BaCa$_8$As$_6$ [R-3]
functional: PBEsol
lowest zone-centre optic mode frequency (negative when imaginary): 65.89 cm^-1
direction-averaged optical dielectric constant: 7.894
orientationally averaged refractive index in the long-wavelength limit: 2.810

SnHg$_4$Se$_4$Te [I-4m2]
functional: r2SCAN
lowest zone-centre optic mode frequency (negative when imaginary): -30.24 cm^-1

B$_4$PAs$_2$Sb [R3m]
functional: PBEsol
lowest zone-centre optic mode frequency (negative when imaginary): 89.72 cm^-1

TiS [P63/mmc], -2.4% biaxial strain in the (10-10) plane
functional: LDA
lowest zone-centre optic mode frequency (negative when imaginary): 271.9 cm^-1